Compound  Case  Functional  Remark  Result
non-crystalline SiO₂ with 4.1 surface OH groups per square nanometer  reaction O-H* + PH3 → O-PH2* + H2, 1.45 nm² cell  rev-vdW-DF2//r²SCAN+rVV10  r2SCAN+rVV10 missed its lab check on barriers; one patch of a glass that a learned potential made; the slab has a lower form  activation barrier (from the adsorbed state) 2.85 eV; transition-state energy (relative to the separated reactants) 2.38 eV
bare Si(001)-(2×1) surface with rebonded SB steps  reaction SiH2Cl2(g) → SiHCl2* + H* (dissociative adsorption) at the two atoms of the upper terrace's last dimer (bare Si and bare Si), 4.73 nm² cell  HSE06-D3(BJ)//r²SCAN+rVV10  r2SCAN+rVV10 missed its lab check on barriers; the steps were kept buckled, though a level form with spins is lower in some methods  activation barrier (from the adsorbed state) 0.39 eV; transition-state energy (relative to the separated reactants) -0.32 eV; reverse barrier 2.04 eV; overall barrier (largest rise from any state to a later one) 0.39 eV